Computed values

crystal  symmetry  system  method  result
InSbTe  Pnma  temperature: 600, bands: hse06, carriers: electrons, doping: 19  AMSET (r2SCAN's bands fitted to HSE06's, with spin-orbit coupling)  ratio of POP to total scattering rate for electrons in the pristine crystal at T = 600 K 82 %; polar optical phonon scattering rate of electrons in the pure crystal at 600 K 45.3 per ps; electron conductivity σ$_n$ at 600 K (10¹⁹ electrons/cm³, AMSET) 170 S/cm; n-type Seebeck coefficient S (10¹⁹ cm⁻³, 600 K, AMSET) -371 uV/K
ordered TlIn$_{0.5}$Ga$_{0.5}$Te$_2$  P4/nbm, no. 125  -  AMSET without the carriers' screening of phonons (r2SCAN's bands fitted to HSE06's, with spin-orbit coupling)  ratio of POP to total scattering rate for electrons in the pristine crystal at T = 600 K 97 %; ratio of the maximum n-type power factor along the best axis to the worst-axis power factor at the same carrier concentration (AMSET, 600 K) 1.6; n-type PF_max at 600 K (AMSET, best axis) 24.5 μW/(cm K²); electron conductivity σ$_n$ at 600 K (10¹⁹ electrons/cm³, AMSET) 33 S/cm; AMSET carrier mobility at an n-type doping level of 10¹⁹ cm⁻³ and T = 600 K 21 cm²/Vs
NiMg$_6$O$_8$  Fm-3m, no. 225  -  AMSET without the carriers' screening of phonons (r2SCAN's bands fitted to HSE06's, with spin-orbit coupling)  ratio of POP to total scattering rate for electrons in the pristine crystal at T = 600 K 99 %; ratio of the maximum n-type power factor along the best axis to the worst-axis power factor at the same carrier concentration (AMSET, 600 K) 1.0; n-type PF_max at 600 K (AMSET, best axis) 4.3 μW/(cm K²); electron conductivity σ$_n$ at 600 K (10¹⁹ electrons/cm³, AMSET) 8 S/cm; AMSET carrier mobility at an n-type doping level of 10¹⁹ cm⁻³ and T = 600 K 5 cm²/Vs
As2SeS2  P21/c  -  AMSET without the carriers' screening of phonons (r2SCAN's bands fitted to HSE06's, with spin-orbit coupling)  ratio of POP to total scattering rate for electrons in the pristine crystal at T = 600 K 95 %; ratio of the maximum n-type power factor along the best axis to the worst-axis power factor at the same carrier concentration (AMSET, 600 K) 5.2; n-type PF_max at 600 K (AMSET, best axis) 12.9 μW/(cm K²); electron conductivity σ$_n$ at 600 K (10¹⁹ electrons/cm³, AMSET) 31 S/cm; AMSET carrier mobility at an n-type doping level of 10¹⁹ cm⁻³ and T = 600 K 20 cm²/Vs
AgTe  Pbca, no. 61  temperature: 600, bands: hse06, carriers: electrons, doping: 19  AMSET without the carriers' screening of phonons (r2SCAN's bands fitted to HSE06's, with spin-orbit coupling)  ratio of POP to total scattering rate for electrons in the pristine crystal at T = 600 K 77 %; polar optical phonon scattering rate of electrons in the pure crystal at 600 K 92.4 per ps; electron conductivity σ$_n$ at 600 K (10¹⁹ electrons/cm³, AMSET) 35 S/cm; n-type Seebeck coefficient S (10¹⁹ cm⁻³, 600 K, AMSET) -469 uV/K
RhPTe  P2$_1$3, no. 198  temperature: 600, bands: hse06, carriers: electrons, doping: 21  AMSET (r2SCAN's bands fitted to HSE06's, with spin-orbit coupling)  ratio of POP to total scattering rate for electrons in the pristine crystal at T = 600 K 85 %; polar optical phonon scattering rate of electrons in the pure crystal at 600 K 29.0 per ps; S (n = 10²¹ cm⁻³, T = 600 K, AMSET) -179 uV/K
CdCu$_2$SiTeSe$_3$  Cm, no. 8  -  AMSET without the carriers' screening of phonons (r2SCAN's bands fitted to HSE06's, with spin-orbit coupling)  ratio of POP to total scattering rate for electrons in the pristine crystal at T = 600 K 94 %; ratio of the maximum n-type power factor along the best axis to the worst-axis power factor at the same carrier concentration (AMSET, 600 K) 1.7; n-type PF_max at 600 K (AMSET, best axis) 8.8 μW/(cm K²); electron conductivity σ$_n$ at 600 K (10¹⁹ electrons/cm³, AMSET) 259 S/cm; AMSET carrier mobility at an n-type doping level of 10¹⁹ cm⁻³ and T = 600 K 162 cm²/Vs
CuAs$_2$  P2$_1$/c, no. 14  temperature: 600, bands: hse06, carriers: electrons, doping: 19  AMSET without the carriers' screening of phonons (r2SCAN's bands fitted to HSE06's, with spin-orbit coupling)  ratio of POP to total scattering rate for electrons in the pristine crystal at T = 600 K 52 %; polar optical phonon scattering rate of electrons in the pure crystal at 600 K 4.4 per ps; electron conductivity σ$_n$ at 600 K (10¹⁹ electrons/cm³, AMSET) 459 S/cm; n-type Seebeck coefficient S (10¹⁹ cm⁻³, 600 K, AMSET) -390 uV/K
Sb2Se3  P21/m  temperature: 600, bands: hse06, carriers: electrons, doping: 19  AMSET without the carriers' screening of phonons (r2SCAN's bands fitted to HSE06's, with spin-orbit coupling)  ratio of POP to total scattering rate for electrons in the pristine crystal at T = 600 K 93 %; polar optical phonon scattering rate of electrons in the pure crystal at 600 K 108.6 per ps; electron conductivity σ$_n$ at 600 K (10¹⁹ electrons/cm³, AMSET) 98 S/cm; n-type Seebeck coefficient S (10¹⁹ cm⁻³, 600 K, AMSET) -265 uV/K
AgAs$_2$  P2$_1$/c, no. 14  temperature: 600, bands: hse06, carriers: electrons, doping: 19  AMSET without the carriers' screening of phonons (r2SCAN's bands fitted to HSE06's, with spin-orbit coupling)  ratio of POP to total scattering rate for electrons in the pristine crystal at T = 600 K 61 %; polar optical phonon scattering rate of electrons in the pure crystal at 600 K 17.5 per ps; electron conductivity σ$_n$ at 600 K (10¹⁹ electrons/cm³, AMSET) 218 S/cm; n-type Seebeck coefficient S (10¹⁹ cm⁻³, 600 K, AMSET) -375 uV/K
silicon telluride  C2/c, no. 15  -  AMSET without the carriers' screening of phonons (r2SCAN's bands fitted to HSE06's, with spin-orbit coupling)  ratio of POP to total scattering rate for electrons in the pristine crystal at T = 600 K 75 %; ratio of the maximum n-type power factor along the best axis to the worst-axis power factor at the same carrier concentration (AMSET, 600 K) 4.4; n-type PF_max at 600 K (AMSET, best axis) 42.8 μW/(cm K²); electron conductivity σ$_n$ at 600 K (10¹⁹ electrons/cm³, AMSET) 21 S/cm; AMSET carrier mobility at an n-type doping level of 10¹⁹ cm⁻³ and T = 600 K 13 cm²/Vs
InCsSb$_3$As  P1, no. 1  temperature: 600, bands: hse06, carriers: electrons, doping: 19  AMSET without the carriers' screening of phonons (r2SCAN's bands fitted to HSE06's, with spin-orbit coupling)  ratio of POP to total scattering rate for electrons in the pristine crystal at T = 600 K 86 %; polar optical phonon scattering rate of electrons in the pure crystal at 600 K 94.6 per ps; n-type Seebeck coefficient S (10¹⁹ cm⁻³, 600 K, AMSET) -463 uV/K
CeBa$_3$Se$_7$  Imm2, no. 44  -  AMSET without the carriers' screening of phonons (r2SCAN's bands fitted to HSE06's, with spin-orbit coupling)  ratio of POP to total scattering rate for electrons in the pristine crystal at T = 600 K 95 %; ratio of the maximum n-type power factor along the best axis to the worst-axis power factor at the same carrier concentration (AMSET, 600 K) 3.6; n-type PF_max at 600 K (AMSET, best axis) 0.7 μW/(cm K²); electron conductivity σ$_n$ at 600 K (10¹⁹ electrons/cm³, AMSET) 0.00 S/cm; AMSET carrier mobility at an n-type doping level of 10¹⁹ cm⁻³ and T = 600 K 0.0 cm²/Vs
SnMgSb$_2$  I-42d, no. 122  temperature: 600, bands: hse06, carriers: electrons, doping: 19  AMSET without the carriers' screening of phonons (r2SCAN's bands fitted to HSE06's, with spin-orbit coupling)  ratio of POP to total scattering rate for electrons in the pristine crystal at T = 600 K 84 %; polar optical phonon scattering rate of electrons in the pure crystal at 600 K 18.1 per ps; n-type Seebeck coefficient S (10¹⁹ cm⁻³, 600 K, AMSET) -245 uV/K
Ga$_2$AuLiTe$_4$  I-42m, no. 121  temperature: 600, bands: hse06, carriers: electrons, doping: 19  AMSET without the carriers' screening of phonons (r2SCAN's bands fitted to HSE06's, with spin-orbit coupling)  ratio of POP to total scattering rate for electrons in the pristine crystal at T = 600 K 87 %; polar optical phonon scattering rate of electrons in the pure crystal at 600 K 55.1 per ps; electron conductivity σ$_n$ at 600 K (10¹⁹ electrons/cm³, AMSET) 166 S/cm; n-type Seebeck coefficient S (10¹⁹ cm⁻³, 600 K, AMSET) -278 uV/K
AuBa$_2$P  I4$_1$/amd, no. 141  -  AMSET without the carriers' screening of phonons (r2SCAN's bands fitted to HSE06's, with spin-orbit coupling)  ratio of POP to total scattering rate for electrons in the pristine crystal at T = 600 K 94 %; ratio of the maximum n-type power factor along the best axis to the worst-axis power factor at the same carrier concentration (AMSET, 600 K) 4.0; n-type PF_max at 600 K (AMSET, best axis) 18.7 μW/(cm K²); electron conductivity σ$_n$ at 600 K (10¹⁹ electrons/cm³, AMSET) 8 S/cm; AMSET carrier mobility at an n-type doping level of 10¹⁹ cm⁻³ and T = 600 K 5 cm²/Vs
BiRhTe  P213  temperature: 600, bands: hse06, carriers: electrons, doping: 19  AMSET without the carriers' screening of phonons (r2SCAN's bands fitted to HSE06's, with spin-orbit coupling)  ratio of POP to total scattering rate for electrons in the pristine crystal at T = 600 K 91 %; polar optical phonon scattering rate of electrons in the pure crystal at 600 K 25.1 per ps; n-type Seebeck coefficient S (10¹⁹ cm⁻³, 600 K, AMSET) -68 uV/K